Within RPBE//rev-vdW-DF2, the reaction RhCl(CO)2* + O* → RhCl(CO)* + CO2* on Rh(211) precovered with 7.5 O per nm² (1.07 nm² cell) (remark: the layer rearranges into a higher form than its reference, and a lower one may exist; the barrier may be too high, as the path starts above the reactants' lowest state; the barrier may be too low, as DFT didn't follow the whole path) is found to have an activation energy relative to the separately adsorbed reactants of 1.87 eV.
the reaction Ru(C2H5)Cp(CO)2* + O* → Ru(CH3CH)Cp(CO)2* + OH* on Ru(0001) precovered with 7.5 O per nm² (1.59 nm² cell) was studied in rev-vdW-DF2 (remark: this method missed its lab check on clean surfaces' barriers; an adsorbed state may be short-lived), where its activation energy relative to the separately adsorbed reactants equals 1.52 eV.